{"compound": "PdMoWV", "space_group": "I4mm, tetragonal", "method": "r2SCAN", "D_calc [g/cm3]": 12.14, "average nearest-neighbor distance [Å]": 2.659, "lattice parameter a [Å]": 4.426, "c lattice constant [Å]": 24.42, "V–neighbour distance averaged over the 14 closest atoms [Å]": 2.861, "W–neighbour distance averaged over the 14 closest atoms [Å]": 2.865}
{"compound": "GaAgPdPt", "space_group": "P4mm, tetragonal", "system": "Al dopant on a Ga site, on 1 of 8 sublattice sites", "method": "PET-OMat-S (machine-learned potential)", "ΔE_sub [eV]": -0.87}
{"compound": "MnAl12", "space_group": "Im-3", "system": "Au substituting for Al, 4.17% Au", "method": "LDA", "DOS within ~0.4 eV of E_F [states/eV per atom]": 0.343}
{"compound": "Cu9Zn2Ge", "space_group": "P4/mmm", "system": "neutral Cu vacancy (site 3 of 4), 48-atom cell, from the pure elements", "method": "MACE-MPA-0 (machine-learned potential)", "formation enthalpy [eV]": 0.97}
{"compound": "Cu5Pt2Ge", "space_group": "Pbam, orthorhombic", "system": "(100) facet, t_film = 10.5 Å", "method": "r2SCAN", "average nearest-neighbor distance [Å]": 2.485, "vertical distance between the film's topmost and bottommost nuclei [Å]": 9.841, "minimum nearest-neighbour distance [Å]": 2.413}
{"compound": "Zr3S4Te2", "space_group": "P3m1, trigonal", "system": "neutral vacant S site (site 2 of 4), calculated in a cell of 36 atoms", "method": "LDA", "DOS within ~0.4 eV of E_F [states/eV per atom]": 0.358}
{"compound": "CuPt7", "space_group": "Fm-3m, cubic", "system": "Zr dopant on a Cu site, on 1 of 4 sublattice sites", "method": "PBEsol", "remark": "doubtful", "DOS within ~0.4 eV of E_F [states/eV per atom]": 1.062}
{"compound": "TiTa2W4", "space_group": "C2/m", "system": "(001) surface, 14.2 Å film", "method": "r2SCAN", "average nearest-neighbor distance [Å]": 2.674, "vertical distance between the film's topmost and bottommost nuclei [Å]": 12.85, "minimum nearest-neighbour distance [Å]": 2.533}
{"compound": "V2AlScO8", "space_group": "I-4m2, tetragonal", "method": "PET-OMAD-S (machine-learned potential)", "atomic volume [A^3/atom]": 10.9}
{"compound": "Zr6NO2", "space_group": "Pnnm, orthorhombic", "method": "r2SCAN", "DOS within ~0.4 eV of E_F [states/eV per atom]": 0.547}
{"compound": "NdIrInAl4", "space_group": "P4/mmm", "method": "PBEsol", "lattice parameter a [Å]": 4.371, "c lattice constant [Å]": 6.989, "D_calc [g/cm3]": 6.954, "average nearest-neighbor distance [Å]": 2.706, "Al–neighbour distance averaged over the 3 closest atoms [Å]": 2.588}
{"compound": "TaCoBaO5", "space_group": "C2/c, monoclinic", "method": "MACE-MPA-0 (machine-learned potential)", "Hill shear modulus [GPa]": 38.27, "Young's modulus E in the Hill approximation [GPa]": 102.8, "Poisson's ratio (Voigt–Reuss–Hill average)": 0.344, "polycrystalline longitudinal sound velocity [km s⁻¹]": 5.047, "aggregate shear-wave velocity V_S [km s⁻¹]": 2.463, "elastic Debye temperature θ_D [K]": 333.7}
{"compound": "InGa2AlAs4", "space_group": "I-42m", "system": "Ge substituting for Ga, 1 in 10", "method": "SevenNet-0 (machine-learned potential)", "ΔE_sub [eV]": 0.74}
{"compound": "Al5Ni2Co2Ru", "space_group": "P4mm, tetragonal", "system": "(110) facet, t_film = 8.2 Å", "method": "HSE06", "remark": "doubtful: it includes the strain energy of another functional's geometry", "surface formation energy [J m-2]": 2.01}
{"compound": "Hf2C", "space_group": "R-3m, rhombohedral", "system": "(11-20) facet, t_film = 4.9 Å", "method": "r2SCAN", "average nearest-neighbor distance [Å]": 2.165, "vertical distance between the film's topmost and bottommost nuclei [Å]": 3.208, "minimum nearest-neighbour distance [Å]": 2.141}
{"compound": "Ta5W4Al", "space_group": "P4/mmm", "method": "PET-OMat-S (machine-learned potential)", "Hill shear modulus [GPa]": 72.73, "Young's modulus E in the Hill approximation [GPa]": 196.3, "elastic constant C11 [GPa]": 309.4, "elastic constant C12 [GPa]": 175.4, "elastic constant C13 [GPa]": 164.4, "elastic constant C33 [GPa]": 326.6}